| crystal | system | functional | remark | result |
|---|---|---|---|---|
| amorphous MoO3 with 4.1 × 10¹⁴ OH/cm² (model of Mo native oxide) | reaction O-H* + Hf(NMe2)4 → O-Hf(NMe2)3* + HNMe2 (Hf(NMe2)4 = tetrakis(dimethylamido)hafnium) at a full inhibitor layer of (dimethylamino)trimethylsilane (bound by SiMe3(NMe2) + H* → SiC3H9* + C2H7N; 2.7 per nm²), less one molecule per cell,, 1.46 nm² supercell, gas pressure 10 Pa | transition-state theory on r2SCAN+rVV10 | not checked against measurements; from a constrained structure, not a true saddle; one patch of a glass that a learned potential made; the true top may be higher; with estimated vibrations | log₁₀ of the net reaction rate per surface site (s⁻¹) at 150 °C, side reactions ignored 4.1; log₁₀ of the net reaction rate per surface site (s⁻¹) at 250 °C, side reactions ignored 3.9; log₁₀ of the net reaction rate per surface site (s⁻¹) at 350 °C, side reactions ignored 3.0 |
| amorphous Ta2O5 film surface with an areal OH density of 4.7/nm² | reaction [C4H12NSi]* + Ru(tmm)(CO)3 → [C4H12NSi]Ru(tmm)(CO)2* + CO (Ru(tmm)(CO)3 = tricarbonyl(trimethylenemethane)ruthenium) at a full inhibitor layer of bis(dimethylamino)dimethylsilane (bound by SiMe2(NMe2)2 + H* → SiC4H12N* + C2H7N; 3.1 per nm²), less one molecule per cell,, 1.27 nm² supercell, gas pressure 10 Pa | transition-state theory on HSE06-D3(BJ)//r2SCAN+rVV10 | not checked against measurements; an unconfirmed saddle; one patch of a glass that a learned potential made; the slab has a lower form; with estimated vibrations | log₁₀ of the net reaction rate per surface site (s⁻¹) at 150 °C, side reactions ignored -19.1; log₁₀ of the net reaction rate per surface site (s⁻¹) at 250 °C, side reactions ignored -15.6; log₁₀ of the net reaction rate per surface site (s⁻¹) at 350 °C, side reactions ignored -13.2 |
| 2×1-reconstructed Si(100) with both atoms of each dimer terminated by one Cl apiece | reaction Cl* + BuSH → SBu* + HCl (BuSH = butanethiol), 1.18 nm² supercell, gas pressure 10 Pa | transition-state theory on optB88-vdW//r2SCAN+rVV10 | r2SCAN+rVV10 missed its lab check on sticking probabilities; the saddle covers only part of the step | log₁₀ of the net reaction rate per surface site (s⁻¹) at 150 °C, side reactions ignored -4.9; log₁₀ of the net reaction rate per surface site (s⁻¹) at 250 °C, side reactions ignored -4.2; log₁₀ of the net reaction rate per surface site (s⁻¹) at 350 °C, side reactions ignored -3.8; log₁₀ of the net reaction rate per surface site (s⁻¹) at 450 °C, side reactions ignored -3.4 |
| pristine TiN(100) | reaction benzotriazole → C6H4N3* + H* (by N-H scission, with the H going to the surface's N), 1.16 nm² supercell, gas pressure 10 Pa | transition-state theory on optB88-vdW//r2SCAN+rVV10 | r2SCAN+rVV10 missed its lab check on sticking probabilities; the product can fall back, so it assumes a further step that takes 1 s; with estimated vibrations | log₁₀ of the net reaction rate per surface site (s⁻¹) at 150 °C, side reactions ignored 0.4; log₁₀ of the net reaction rate per surface site (s⁻¹) at 250 °C, side reactions ignored 0.2; log₁₀ of the net reaction rate per surface site (s⁻¹) at 350 °C, side reactions ignored -1.7; log₁₀ of the net reaction rate per surface site (s⁻¹) at 450 °C, side reactions ignored -3.3 |
| amorphous Al2O3 film surface with an areal OH density of 7.2/nm² | reaction O-H* + Mo(NtBu)2(NMe2)2 → O-Mo(NtBu)2(NMe2)* + HNMe2 (Mo(NtBu)2(NMe2)2 = bis(tert-butylimido)bis(dimethylamido)molybdenum), 2.22 nm² supercell, gas pressure 10 Pa | transition-state theory on rev-vdW-DF2//r2SCAN+rVV10 | this method missed its lab check on sticking probabilities; includes a surface proton's move; no saddle was found; one patch of a glass that a learned potential made; the path is probably at a poor site; the slab has a lower form | log₁₀ of the net reaction rate per surface site (s⁻¹) at 150 °C, side reactions ignored 0.0; log₁₀ of the net reaction rate per surface site (s⁻¹) at 250 °C, side reactions ignored 0.0; log₁₀ of the net reaction rate per surface site (s⁻¹) at 350 °C, side reactions ignored 0.0; log₁₀ of the net reaction rate per surface site (s⁻¹) at 450 °C, side reactions ignored -0.1 |
| bare W(110) | reaction HfCl4 → HfCl3* + Cl* at a full inhibitor layer of trimethoxy(phenyl)silane (bound by SiPh(OMe)3 → SiC9H13O3* + ½ H2; 1.3 per nm²), less one molecule per cell,, 1.48 nm² cell, gas at 10 Pa | transition-state theory on r2SCAN+rVV10 | not checked against measurements; the product can fall back, so it assumes a further step that takes 1 s; with estimated vibrations | log₁₀ of the net reaction rate per surface site (s⁻¹) at 150 °C, side reactions ignored 0.8; log₁₀ of the net reaction rate per surface site (s⁻¹) at 250 °C, side reactions ignored 0.7; log₁₀ of the net reaction rate per surface site (s⁻¹) at 350 °C, side reactions ignored 0.7 |
| hydroxylated monoclinic ZrO2(-111), with 4.5 bridging OH per nm² | reaction [C5H7O2]* + MoCl5 → Cl* + [C5H7O2]MoCl4* at a full inhibitor layer of acetylacetone (enol) (bound by Hacac + OH* → C5H7O2* + H2O; 3.0 per nm²), less one molecule per cell,, 1.33 nm² cell, gas at 10 Pa | transition-state theory on r2SCAN+rVV10 | not checked against measurements; no saddle was found; other bonds change too; the product can fall back, so it assumes a further step that takes 1 s; the products lie above the transition state; the reference layer relaxed to a lower form; with estimated vibrations | log₁₀ of the net reaction rate per surface site (s⁻¹) at 250 °C, side reactions ignored -14.1; log₁₀ of the net reaction rate per surface site (s⁻¹) at 400 °C, side reactions ignored -14.1; log₁₀ of the net reaction rate per surface site (s⁻¹) at 550 °C, side reactions ignored -14.0 |
| amorphous Si3N4 with 4.3 NH2 and 4.3 NH per nm² | reaction [C2H3O2]* + MoOF4 → F* + [C2H3O2]MoOF3 at a full inhibitor layer of acetic acid (bound by AcOH + NH2* → C2H3O2* + NH3; 4.3 per nm²), less one molecule per cell,, 1.16 nm² cell, gas at 10 Pa | transition-state theory on optB88-vdW//r2SCAN+rVV10 | not checked against measurements; from a constrained structure, not a true saddle; its edge-sharing tetrahedra may be unusually reactive; one patch of a glass that a learned potential made; the slab has a lower form; with estimated vibrations | log₁₀ of the net reaction rate per surface site (s⁻¹) at 250 °C, side reactions ignored -5.2; log₁₀ of the net reaction rate per surface site (s⁻¹) at 400 °C, side reactions ignored -4.0; log₁₀ of the net reaction rate per surface site (s⁻¹) at 550 °C, side reactions ignored -3.2 |
| clean (110) surface of molybdenum | reaction MoO2Cl2 → MoOCl2* + O* at a full inhibitor layer of butylphosphonic acid (bound by BuPO3H2 → PC4H10O3* + ½ H2; 5.9 per nm²), 1.54 nm² supercell, gas pressure 10 Pa | transition-state theory on optB88-vdW//r2SCAN+rVV10 | not checked against measurements; a structure isn't fully relaxed; from a constrained structure, not a true saddle; its electronic state is in doubt; the adsorbed precursor is ionized, so this holds only at about one per cell; the final products' energy is unknown; the inhibitors move aside, over an unknown barrier; with estimated vibrations | log₁₀ of the net reaction rate per surface site (s⁻¹) at 250 °C, side reactions ignored -49.1; log₁₀ of the net reaction rate per surface site (s⁻¹) at 400 °C, side reactions ignored -38.4; log₁₀ of the net reaction rate per surface site (s⁻¹) at 550 °C, side reactions ignored -31.6 |
| (101)-oriented α-cristobalite SiO2 capped with 4.9 OCH3 per nm² of surface | reaction OMe* + SiMe3(NMe2) → NMe2* + SiMe3(OMe) (SiMe3(NMe2) = (dimethylamino)trimethylsilane), 1.63 nm² supercell, gas pressure 10 Pa | transition-state theory on HSE06-D3(BJ)//r2SCAN+rVV10 | r2SCAN+rVV10 missed its lab check on sticking probabilities; a lower, reacted state exists | log₁₀ of the net reaction rate per surface site (s⁻¹) at 150 °C, side reactions ignored -23.2; log₁₀ of the net reaction rate per surface site (s⁻¹) at 250 °C, side reactions ignored -19.7; log₁₀ of the net reaction rate per surface site (s⁻¹) at 350 °C, side reactions ignored -17.3; log₁₀ of the net reaction rate per surface site (s⁻¹) at 450 °C, side reactions ignored -15.5 |
| amorphous HfO2 film surface with an areal OH density of 6.7/nm² | reaction SiMe3(NHSiMe3) → SiMe3* + NHSiMe3* (SiMe3(NHSiMe3) = hexamethyldisilazane), 1.19 nm² supercell, gas pressure 10 Pa | transition-state theory on rev-vdW-DF2//r2SCAN+rVV10 | this method missed its lab check on sticking probabilities; a product has no bond to the surface, and might desorb; one patch of a glass that a learned potential made; the product can fall back, so it assumes a further step that takes 1 s; with estimated vibrations | log₁₀ of the net reaction rate per surface site (s⁻¹) at 150 °C, side reactions ignored -9.8; log₁₀ of the net reaction rate per surface site (s⁻¹) at 250 °C, side reactions ignored -10.3; log₁₀ of the net reaction rate per surface site (s⁻¹) at 350 °C, side reactions ignored -11.3; log₁₀ of the net reaction rate per surface site (s⁻¹) at 450 °C, side reactions ignored -12.0 |
| clean (0001) surface of ruthenium | reaction [C5H14NSi]* + Hf(OiPr)4 → OiPr* + [C5H14NSi]Hf(OiPr)3* (Hf(OiPr)4 = tetraisopropoxohafnium) at a full inhibitor layer of (dimethylamino)trimethylsilane (bound by SiMe3(NMe2) → SiC5H14N* + ½ H2; 1.9 per nm²), 1.57 nm² supercell, gas pressure 10 Pa | transition-state theory on optB88-vdW//r2SCAN+rVV10 | not checked against measurements; an unconfirmed saddle; the product can fall back, so it assumes a further step that takes 1 s; with estimated vibrations | log₁₀ of the net reaction rate per surface site (s⁻¹) at 150 °C, side reactions ignored -18.0; log₁₀ of the net reaction rate per surface site (s⁻¹) at 250 °C, side reactions ignored -17.8; log₁₀ of the net reaction rate per surface site (s⁻¹) at 350 °C, side reactions ignored -17.6 |